Computed values

At the PBE0-D3(BJ)//ωB97X-D3(BJ) level, the gas-phase dissociative ionization e⁻ + Rh(acac)(C2H4) → Rh(acac)⁺ + C2H4 + 2 e⁻ (acac: acetylacetonato) (remark: not checked against measurements) shows a thermodynamic threshold (T = 0 K) of 8.77 eV.
At the one-shot HSE06 on r2SCAN+rVV10 orbitals and geometries level, a polar o-phase (Pca21) ZrO2 (011) film with 8 layers of metal ions and vacuum on both sides (polar direction c, O → 2 F exchanges at a density of 1 per 38 Å² per surface, face signs follow the as-cut polarization) (remark: not checked against measurements; the film left that phase as it relaxed, and what it became depends on the search) shows an area-normalized excess energy ΔE/2A (average of both faces, relative to the crystal and free HF and H2O at 0 K) of 0.309 J/m2 and a formation energy relative to bulk monoclinic P21/c and gas-phase HF and H2O at 0 K of 153.7 meV per cation.
According to r2SCAN+rVV10, the reaction HfCp(OMe)3 → Hf(C5H5)(OMe)2* + OMe* (HfCp(OMe)3 = (cyclopentadienyl)trimethoxohafnium) on clean (110) surface of molybdenum (A = 1.12 nm² per cell) has a dTS(Hf–O) of the bond cleaved in the reaction of 3.06 angstrom and a TS imaginary frequency (lower bound) of 196 1/cm.
According to LAK on r2SCAN geometries, an O atom (bonded to 3 In and 1 Ga; 3.12 Å from the defect) at an O vacancy (charge 0; the missing O was bonded to 1 In and 2 Ga; nearest metals Ga at 1.4 Å, Ga at 1.6 Å, In at 2.6 Å, In at 3.8 Å and In at 3.9 Å) in amorphous indium-gallium oxide (1:1 In:Ga) (remark: such values missed their lab check; a learned potential made the glass) has a ¹⁷O C_Q of 4.39 MHz.
According to harmonic transition-state theory on rev-vdW-DF2, the reaction CHCHCHCCHCHO* + O* → CHCHCHCCHCO* + OH* on Ir(111) (remark: this method missed its lab check on barriers) has a 200 °C forward rate constant per site at unit coverages, log10(k/s⁻¹) of -3.3, a 300 °C forward rate constant per site at unit coverages, log10(k/s⁻¹) of -0.4, a 400 °C forward rate constant per site at unit coverages, log10(k/s⁻¹) of 1.6 and a lg(k_rev/s⁻¹) at 300 °C, site-normalised, unit coverages of -2.4.
At the scalar-relativistic r2SCAN level, a pair of neutral B and In atoms in vacuum (μ < 0 if In is δ−, lowest-energy electronic solution found) shows a dipole at 0.4 Å internuclear separation of 0.45 D, a dipole at 0.45 Å internuclear separation of -1.32 D, a dipole at 0.5 Å internuclear separation of -1.22 D, a dipole at 0.6 Å internuclear separation of -1.63 D, a dipole at 0.7 Å internuclear separation of -1.11 D and a dipole at 0.8 Å internuclear separation of -0.69 D.
According to rev-vdW-DF2, the reaction MoI* + H* → Mo* + HI* on Si-terminated hexagonal MoSi2(10-11) (remark: this method puts whole depositions too far uphill) has a surface reaction energy ΔE, each adsorbate in its own cell of 2.31 eV.
According to PBEsol on r2SCAN+rVV10 geometries, the tetragonal (P4mm) phase of bulk BaTiO3 (at -2% biaxial strain in its (001) plane) (remark: not checked against measurements) has a calculated energy band gap of 1.87 eV.
At the scalar-relativistic r2SCAN level, an isolated pair of neutral I and Hg atoms (lowest electronic state found, classical scattering by the repulsive part of the potential, I striking Hg at rest, by laboratory energy) (remark: not checked against measurements) shows a −(1/N)(dE/dx)_n at E = 163 eV of 462 eV Å², a −(1/N)(dE/dx)_n at E = 490 eV of 919 eV Å², a −(1/N)(dE/dx)_n at E = 1633 eV of 1790 eV Å² and a −(1/N)(dE/dx)_n at E = 4898 eV of 3000 eV Å².
At the optB88-vdW//r2SCAN+rVV10 level, RuO4 adsorbed on a full inhibitor layer of acetic acid (bound by AcOH → C2H3O2* + ½ H2; 6.7 per nm²) on bare Cu(111) (1.48 nm² cell) (remark: not checked against measurements; the adsorbed precursor is ionized, so this holds only at about one per cell) shows a molecular ΔE_ads (negative for binding) of -0.84 eV.
At the RPBE//rev-vdW-DF2 level, NH3 adsorbed on Ru(0001) precovered with 5.9 O per nm² (1.02 nm² cell) (remark: the same calculation in rev-vdW-DF2 missed its lab check on clean surfaces) shows a surface binding energy of the adsorbate, Eb (negative if bound) of -0.93 eV and a change in adsorption energy relative to the clean surface (positive = weaker binding) of -0.29 eV.
According to HSE06-D3(BJ)//r2SCAN+rVV10 with a CCSD(T) cluster correction, the reaction O-H* + O-MoCl4* → (O)2MoCl3* + HCl (later ligand exchange; following O-H* + MoCl5 → O-MoCl4* + HCl; the grafted Mo is bonded to one O and one OH of the surface) on OH-covered a-SiO2 with 4.1 OH nm⁻² (A = 1.45 nm² per surface cell) (remark: r2SCAN+rVV10 missed its lab check on barriers; a higher saddle may lie on the way; one patch of a glass that a learned potential made) has a forward activation energy of 0.69 eV, an Eb,rev referenced to the adsorbed products of 0.05 eV and a ΔE‡_overall, largest rise from any state to a subsequent one, desorption step included of 0.84 eV.